Calculated properties

V3WAl2C2(11-20) slab (P3m1, #156), 5.8 Å thick film / r2SCAN+SOC (remark: doubtful: it includes the strain energy of another functional's geometry) / specific surface energy 2.92 J/m^2
aluminum orthovanadate (AlVO4) (Cmcm, #63) / HSE06 / cell volume per atom 10.8 Å^3/atom
TaRu2 (I41/amd), (001) surface, 12.0 Å film / PET-OMat-S (machine-learned potential) / specific surface energy 2.53 J/m^2
Bi2O2Te (I4/mmm), Pd substituting for Bi, 1 in 10 / r2SCAN / energy of substitution 0.88 eV
ordered LaTe0.75S0.25 (R-3m, #166) / PBEsol / near-Fermi-level density of states (DOS, window half-width ≈ 0.2 eV) 0.621 states/eV per atom / G_Hill 28.81 GPa / Young's modulus (Voigt–Reuss–Hill average) 75.56 GPa / elastic stiffness c11 103.2 GPa / elastic stiffness c12 36.92 GPa / elastic stiffness c13 58.48 GPa
Cs5KBi2 (P-6m2), neutral Cs vacancy (next to 4 Bi and 7 Cs), 32-atom cell / LDA / calculated energy gap between occupied and unoccupied states 0.000 eV
HoPtSb (F-43m), neutral Sb vacancy, 24-atom cell / HSE06 / near-Fermi-level density of states (DOS, window half-width ≈ 0.4 eV) 0.439 states/eV per atom / spin polarisation near the Fermi level -73.85 % / total spin moment per cell 31 μ_B / maximum site-projected spin moment 4.027 μ_B
K2PdF3Br (Amm2) / HSE06 / calculated bandgap energy 2.79 eV
HfPtSi (P21/m, #11), neutral Pt self-interstitial, 36-atom simulation cell / HSE06 / near-Fermi-level density of states (DOS, window half-width ≈ 0.4 eV) 0.238 states/eV per atom
MnRhP (P-62m, #189), substitutional As on the P site (next to 3 Mn and 6 Rh), 1 out of 9 / HSE06 (remark: doubtful: it includes the strain energy of another functional's geometry) / energy of substitution 0.54 eV
ordered Mg0.2Cd0.8S (I-4, #82) / PET-OMat-S (machine-learned potential) / elastic stiffness c44 26.30 GPa / Poisson's ratio (Voigt–Reuss–Hill average) 0.347
ordered Sn0.0625Ge0.125Si0.8125 (P-42m, #111), neutral O at an interstitial site, 32-atom simulation cell / evGW0@r2SCAN / calculated largest eigenvalue gap in the neighborhood of the Fermi level 0.962 eV / calculated energy gap between occupied and unoccupied states 0.962 eV